Computed values

r²SCAN+U+rVV10 run on TlSnVBr6 (space group P312) finished: magnitude of e²qQ/h at the V site = 0.073 MHz, highest-frequency V NQR line = 0.016 MHz, principal component of the electric field gradient at the bromine site = -21.7 ×10²¹ V/m², bromine electric field gradient (EFG) asymmetry parameter = 0.66, magnitude of e²qQ/h at the Br site = 162 MHz, highest-frequency Br NQR line = 86.7 MHz
r²SCAN+rVV10 run on AuCs3HCl (space group P2_1/m) finished: magnitude of e²qQ/h at the Cl site = 0.315 MHz, highest-frequency Cl NQR line = 0.162 MHz
r²SCAN+rVV10 run on ScHgNaBr6 (space group P-31c) finished: magnitude of e²qQ/h at the Sc site = 1.24 MHz, highest-frequency Sc NQR line = 0.265 MHz, principal component of the electric field gradient at the bromine site = -17.9 ×10²¹ V/m², bromine electric field gradient (EFG) asymmetry parameter = 0.38, magnitude of e²qQ/h at the Br site = 134 MHz, highest-frequency Br NQR line = 68.5 MHz
r²SCAN run on V2ZrNa3Se6 (space group C2/m) finished: magnitude of e²qQ/h at the V site = 5.71 MHz, highest-frequency V NQR line = 1.17 MHz
r²SCAN run on CrBiS2 (space group P2/c) finished: magnitude of e²qQ/h at the Cr site = 4.08 MHz, highest-frequency Cr NQR line = 2.04 MHz, principal component of the electric field gradient at the sulfur site = 4.11 ×10²¹ V/m², sulfur electric field gradient (EFG) asymmetry parameter = 0.07, magnitude of e²qQ/h at the S site = 6.89 MHz, highest-frequency S NQR line = 3.45 MHz
r²SCAN run on Pt8RuV2 (space group C2/m) finished: magnitude of e²qQ/h at the Ru site = 23.6 MHz, highest-frequency Ru NQR line = 6.97 MHz
r²SCAN run on Zn2Ag3Y3 (space group P-62m) finished: magnitude of e²qQ/h at the Zn site = 3.00 MHz, highest-frequency Zn NQR line = 0.900 MHz
r²SCAN+rVV10 run on C22H19NOSe (space group P1) finished: magnitude of e²qQ/h at the N site = 2.87 MHz, highest-frequency N NQR line = 2.20 MHz, principal component of the electric field gradient at the selenium site = 45.9 ×10²¹ V/m², selenium electric field gradient (EFG) asymmetry parameter = 0.70
r²SCAN+rVV10 run on Tl3IClF (space group P2_1/m) finished: magnitude of e²qQ/h at the Cl site = 2.44 MHz, highest-frequency Cl NQR line = 1.29 MHz, principal component of the electric field gradient at the fluorine site = 1.79 ×10²¹ V/m², fluorine electric field gradient (EFG) asymmetry parameter = 0.31
r²SCAN+rVV10 run on BiSr6Sb2P (space group P2_1/c) finished: magnitude of e²qQ/h at the Sb site = 84.1 MHz, highest-frequency Sb NQR line = 23.8 MHz, principal component of the electric field gradient at the phosphorus site = 1.91 ×10²¹ V/m², phosphorus electric field gradient (EFG) asymmetry parameter = 0.83
r²SCAN run on Zn2Pt3Ni (space group P4/mmm) finished: magnitude of e²qQ/h at the Zn site = 0.240 MHz, highest-frequency Zn NQR line = 0.072 MHz
r²SCAN+rVV10 run on CsFe4HC13O13 (space group Cc) finished: magnitude of e²qQ/h at the H site = 0.049 MHz, highest-frequency H NQR line = 0.045 MHz
r²SCAN run on La2TaS6 (space group P21/c) finished: magnitude of e²qQ/h at the Ta site = 1064 MHz, highest-frequency Ta NQR line = 224 MHz
r²SCAN+rVV10 run on LiBBr4 (space group P-42c) finished: magnitude of e²qQ/h at the B site = 0.017 MHz, highest-frequency B NQR line = 0.009 MHz, principal component of the electric field gradient at the bromine site = 47.2 ×10²¹ V/m², bromine electric field gradient (EFG) asymmetry parameter = 0.15, magnitude of e²qQ/h at the Br site = 352 MHz, highest-frequency Br NQR line = 177 MHz
r²SCAN+rVV10 run on NbBaRbSe4 (space group P2_1/m) finished: magnitude of e²qQ/h at the Ba site = 31.6 MHz, highest-frequency Ba NQR line = 17.8 MHz, principal component of the electric field gradient at the niobium site = -3.40 ×10²¹ V/m², niobium electric field gradient (EFG) asymmetry parameter = 0.35, magnitude of e²qQ/h at the Nb site = 26.3 MHz, highest-frequency Nb NQR line = 4.35 MHz
r²SCAN+rVV10 run on AlRb2CsSb2 (space group Ibam) finished: magnitude of e²qQ/h at the Rb site = 19.1 MHz, highest-frequency Rb NQR line = 10.2 MHz, principal component of the electric field gradient at the aluminum site = 0.21 ×10²¹ V/m², aluminum electric field gradient (EFG) asymmetry parameter = 0.65, magnitude of e²qQ/h at the Al site = 0.744 MHz, highest-frequency Al NQR line = 0.209 MHz
r²SCAN run on BaLaAu2Sn2 (space group P-3m1) finished: magnitude of e²qQ/h at the La site = 26.2 MHz, highest-frequency La NQR line = 5.62 MHz
r²SCAN run on Ca2ScPd2 (space group P4/mbm) finished: magnitude of e²qQ/h at the Sc site = 18.0 MHz, highest-frequency Sc NQR line = 3.86 MHz, principal component of the electric field gradient at the palladium site = -8.88 ×10²¹ V/m², palladium electric field gradient (EFG) asymmetry parameter = 0.45, magnitude of e²qQ/h at the Pd site = 142 MHz, highest-frequency Pd NQR line = 41.0 MHz
r²SCAN run on hexagonal yttrium orthophosphate (space group P6_222) finished: magnitude of e²qQ/h at the O site = 4.57 MHz, highest-frequency O NQR line = 1.34 MHz
r²SCAN run on PdIrLi2N (space group P4/mmm) finished: magnitude of e²qQ/h at the N site = 2.09 MHz, highest-frequency N NQR line = 1.56 MHz
r²SCAN+U run on VCr2Li3O6 (space group C2/m) finished: magnitude of e²qQ/h at the V site = 8.60 MHz, highest-frequency V NQR line = 1.67 MHz
r²SCAN run on In3Au3Sb (space group R-3) finished: magnitude of e²qQ/h at the Sb site = 185 MHz, highest-frequency Sb NQR line = 55.6 MHz
r²SCAN run on Pd2Au3Al2 (space group C2/m) finished: magnitude of e²qQ/h at the Al site = 3.73 MHz, highest-frequency Al NQR line = 1.03 MHz
r²SCAN run on AlGaZr (space group P-6m2) finished: magnitude of e²qQ/h at the Ga site = 8.67 MHz, highest-frequency Ga NQR line = 4.34 MHz, principal component of the electric field gradient at the aluminum site = 0.60 ×10²¹ V/m², aluminum electric field gradient (EFG) asymmetry parameter = 0.00, magnitude of e²qQ/h at the Al site = 2.12 MHz, highest-frequency Al NQR line = 0.636 MHz
r²SCAN run on ZnPdZr4 (space group P4/mmm) finished: magnitude of e²qQ/h at the Zn site = 3.59 MHz, highest-frequency Zn NQR line = 1.08 MHz
r²SCAN+rVV10 run on KRbGeS3 (space group C2/m) finished: magnitude of e²qQ/h at the K site = 1.30 MHz, highest-frequency K NQR line = 0.740 MHz, principal component of the electric field gradient at the germanium site = -9.33 ×10²¹ V/m², germanium electric field gradient (EFG) asymmetry parameter = 0.78, magnitude of e²qQ/h at the Ge site = 44.2 MHz, highest-frequency Ge NQR line = 6.99 MHz
r²SCAN+U run on nickel metavanadate (NiV2O6) (space group C2/c) finished: magnitude of e²qQ/h at the V site = 5.38 MHz, highest-frequency V NQR line = 1.15 MHz
r²SCAN+U run on BaSmCuO5B (space group P4bm) finished: magnitude of e²qQ/h at the Cu site = 49.6 MHz, highest-frequency Cu NQR line = 24.9 MHz, principal component of the electric field gradient at the boron site = 2.79 ×10²¹ V/m², boron electric field gradient (EFG) asymmetry parameter = 0.04, magnitude of e²qQ/h at the B site = 2.73 MHz, highest-frequency B NQR line = 1.37 MHz
r²SCAN run on Cu2LaCa (space group P6_3/mmc) finished: magnitude of e²qQ/h at the La site = 10.0 MHz, highest-frequency La NQR line = 2.15 MHz, principal component of the electric field gradient at the copper site = -0.36 ×10²¹ V/m², copper electric field gradient (EFG) asymmetry parameter = 0.00, magnitude of e²qQ/h at the Cu site = 1.91 MHz, highest-frequency Cu NQR line = 0.957 MHz
r²SCAN run on ordered Zr0.5Ti0.5N (space group P4/mmm) finished: magnitude of e²qQ/h at the Ti site = 3.89 MHz, highest-frequency Ti NQR line = 0.833 MHz
r²SCAN run on BiPd2Ca (space group Pmmn) finished: magnitude of e²qQ/h at the Pd site = 112 MHz, highest-frequency Pd NQR line = 33.0 MHz, principal component of the electric field gradient at the bismuth site = 5.26 ×10²¹ V/m², bismuth electric field gradient (EFG) asymmetry parameter = 0.77, magnitude of e²qQ/h at the Bi site = 53.7 MHz, highest-frequency Bi NQR line = 8.50 MHz
r²SCAN run on SrBe2AsP (space group I4mm) finished: magnitude of e²qQ/h at the Be site = 0.030 MHz, highest-frequency Be NQR line = 0.015 MHz, principal component of the electric field gradient at the arsenic site = 0.71 ×10²¹ V/m², arsenic electric field gradient (EFG) asymmetry parameter = 0.00, magnitude of e²qQ/h at the As site = 5.31 MHz, highest-frequency As NQR line = 2.65 MHz